DFT results

When AuFeOS (Cmme) is calculated with r2SCAN meta-GGA, the density of states within about 0.4 eV of the Fermi level is 0.496 states/eV per atom and the largest spin moment on one atom is 3.566 μB.

When NbW3Se8 (Pmm2) (-1% uniaxial strain along [100]) is calculated with optB88-vdW, the density of states within about 0.4 eV of the Fermi level is 0.261 states/eV per atom.

When CoCuO2 (P4/mmm) is calculated with DFT (PBE) (remark: not the ground state; doubtful), the density of states within about 0.4 eV of the Fermi level is 1.124 states/eV per atom and the largest spin moment on one atom is 2.256 μB.

When BiSnNi2 (P-6m2) is calculated with DFT-LDA, the density of states within about 0.4 eV of the Fermi level is 0.558 states/eV per atom.

We ran DFT (PBE) on Pd3Zn2 (Cmcm) (on the lattice of Ti2Pd3) and found that its density of states within about 0.4 eV of the Fermi level is 0.412 states/eV per atom.

We ran r2SCAN meta-GGA on ReMoW2Te8 (Pm) and found that its density of states within about 0.4 eV of the Fermi level is 0.349 states/eV per atom.

We ran DFT-LDA on InSb (indium antimonide) (P6_3/mmc) and found that its density of states within about 0.4 eV of the Fermi level is 0.576 states/eV per atom.

We ran DFT (PBE) on CdLiC12 (P6/mmm) and found that its density of states within about 0.4 eV of the Fermi level is 0.134 states/eV per atom.